Compound; System; Theory; Remark; Result
O(2×1)/Mo(110) with threefold-hollow adsorption at θ_O = 0.5; "surface Mo atom (bonded to H, 2 O and 10 Mo; 1.1 Å below the adsorbate-free surface's top heavy atom) beside reacted SiH2(NHtBu)2 (split into C8H21N2Si (on O) and H (on Mo)), coverage 0.55 per nm²"; PBEsol ΔSCF on r2SCAN+rVV10 geometries; "its lab check passed, but had no case like this; other products may be lower"; "binding energy of the Mo 3d5/2 photoemission line (zero at the Fermi level, calibrated using one measured line) 228.22 eV; Mo 3d5/2 relative binding energy (substrate line set to zero) 0.33 eV"
adsorbate-free Si(100) with buckled Si-Si dimers in a p(2×2) arrangement; Mo atom (bonded to 2 O and 2 Cl) of intact adsorbed MoO2Cl2, coverage 0.85 per nm²; r2SCAN ΔSCF on r2SCAN+rVV10 geometries; "its lab check passed, but had no case like this; its calibration, in a metal, may not carry over; at best metastable, as a reacted form is lower; less sure, as electrons probably drifted into a level that the hole pulls down; about the mean of a spin-split line; less sure for a transition metal in a compound"; binding energy Eb of the molybdenum 3d5/2 level with respect to the vacuum level of the surface without adsorbates (calibrated to one measured line) 235.04 eV
amorphous SiO₂ with 4.1 F atoms/nm²; "Mo atom (in C8H24MoN4; bonded to 4 N, and to 2 O of the surface) of reacted Mo(NMe2)4 (inserted into a surface Si-O bond), coverage 0.69 per nm²"; PBEsol ΔSCF on r2SCAN+rVV10 geometries; "its lab check passed, but had no case like this; one small patch, and a learned potential made the glass; the surface is metastable, as it has a lower form; its calibration, in a metal, may not carry over; other products may be lower; less sure for a transition metal in a compound"; binding energy Eb of the molybdenum 3d5/2 level with respect to the vacuum level of the surface without adsorbates (calibrated to one measured line) 233.85 eV